Calculated properties

When SnGeSi2O8 (Immm) (+2% uniaxial strain along [100], other dimensions held) is calculated with CHGNet 0.3.0 (machine-learned potential), the energy relative to the unstrained structure is 5.682 meV/atom and the uniaxial stress (tension positive) is 9.182 GPa.
We ran DFT (PBEsol) on NiAlLa2O6 (P4/mmm, no. 123) (+1% isotropic strain within the (001) plane) and found that its energy relative to the unstrained structure is 2.616 meV/atom and its direction-averaged in-plane stress σip (positive for tension) is 4.097 GPa.
We ran DFT (PBE) on InGaAlP3 (P3m1) (-1% biaxial strain in the (0001) plane) and found that its energy relative to the unstrained structure is 2.264 meV/atom and its direction-averaged in-plane stress σip (positive for tension) is -1.623 GPa.
We ran DFT (PBEsol) on Al4PAs3 (R3m, no. 160) (+1.5% isotropic strain within the (0001) plane) and found that its energy relative to the unstrained structure is 4.620 meV/atom and its direction-averaged in-plane stress σip (positive for tension) is 2.290 GPa.
When HfNiGe (F-43m) (+2% biaxial strain in the (001) plane) is calculated with DFT (PBEsol), the energy relative to the unstrained structure is 11.44 meV/atom and the direction-averaged in-plane stress σip (positive for tension) is 5.595 GPa.
We ran CHGNet 0.3.0 (machine-learned potential) on ZrMoP (P-62m) (+0.8% biaxial strain in the (0001) plane) and found that its energy relative to the unstrained structure is 1.275 meV/atom and its direction-averaged in-plane stress σip (positive for tension) is 1.445 GPa.
We ran PET-OMAD-S (machine-learned potential) on TiWO4 (Cmmm, no. 65) (sheared by +3.6% between the [100] and [010] axes) and found that its energy relative to the unstrained structure is 1.565 meV/atom and its shearing stress (τ) is 1.440 GPa.
When Pb3Sn3Si2 (P3m1, no. 156) (uniaxial strain ε = -1% along [1-100]) is calculated with DFT (PBE), the energy relative to the unstrained structure is 0.639 meV/atom and the uniaxial stress (tension positive) is -0.519 GPa.
When R8 silicon (R-3, no. 148) (+0.5% isotropic strain within the (0001) plane) is calculated with SevenNet-0 (machine-learned potential), the energy relative to the unstrained structure is -18.25 meV/atom and the direction-averaged in-plane stress σip (positive for tension) is 1.510 GPa.
We ran GFN1-xTB (tight binding) on lonsdaleite germanium (-3% isotropic strain within the (0001) plane) and found that its energy relative to the unstrained structure is 21.60 meV/atom and its direction-averaged in-plane stress σip (positive for tension) is -4.923 GPa.
When Zn3S2Se (Imm2, no. 44) (-1% isotropic strain within the (010) plane) is calculated with DFT (PBEsol), the energy relative to the unstrained structure is 1.929 meV/atom and the direction-averaged in-plane stress σip (positive for tension) is -1.380 GPa.
When WMo3Se8 (Pmm2, no. 25) (+0.75% isotropic strain within the (010) plane) is calculated with CHGNet 0.3.0+D3(BJ) (machine-learned potential), the energy relative to the unstrained structure is 1.230 meV/atom and the direction-averaged in-plane stress σip (positive for tension) is 1.298 GPa.